Compound; Case; Theory; Remark; Result
clean (111) surface of copper; "reaction [CH3S]* + Ru(tmm)(CO)3 → [CH3S]Ru(tmm)(CO)2* + CO (Ru(tmm)(CO)3 = tricarbonyl(trimethylenemethane)ruthenium) at a full inhibitor layer of methanethiol (bound by MeSH → CH3S* + ½ H2; 6.1 per nm²), less one molecule per cell,, in-plane cell area 1.48 nm², pressure of the gas 10 Pa"; transition-state theory on r2SCAN+rVV10; "not checked against measurements; an unconfirmed saddle; with estimated vibrations"; "base-10 logarithm of the Arrhenius A factor for reaction from the adsorbed precursor state in s⁻¹ at 250 °C 12.6; log10 of the rate constant from the adsorbed state in s⁻¹ at 250 °C -2.6; log10 of the reactive uptake coefficient at 250 °C -13.4"
bare W(110); "reaction Hf(NMe2)4 → Hf(NMe2)3* + NMe2* (Hf(NMe2)4 = tetrakis(dimethylamido)hafnium) at a full inhibitor layer of aniline (bound by aniline → C6H6N* + ½ H2; 2.7 per nm²), less one molecule per cell,, 1.48 nm² cell, gas at 10 Pa"; transition-state theory on r2SCAN+rVV10; "not checked against measurements; from a constrained structure, not a true saddle; with estimated vibrations"; "base-10 logarithm of the Arrhenius A factor for reaction from the adsorbed precursor state in s⁻¹ at 250 °C 8.2; log10 of the rate constant from the adsorbed state in s⁻¹ at 250 °C -3.6"
a-HfO2 with a surface OH coverage of 6.7 per nm²; "reaction O-H* + Hf(OiPr)4 → O-Hf(OiPr)3* + iPrOH (Hf(OiPr)4 = tetraisopropoxohafnium) at a full inhibitor layer of aniline (bound by aniline + OH* → C6H6N* + H2O; 4.2 per nm²), in-plane cell area 1.19 nm², pressure of the gas 10 Pa"; transition-state theory on r2SCAN+rVV10; "not checked against measurements; a surface atom is drawn up, over an unknown barrier; an unconfirmed saddle; crowded by its periodic images; one patch of a glass that a learned potential made; with estimated vibrations"; "base-10 logarithm of the Arrhenius A factor for reaction from the adsorbed precursor state in s⁻¹ at 250 °C 10.9; log10 of the rate constant from the adsorbed state in s⁻¹ at 250 °C -5.0"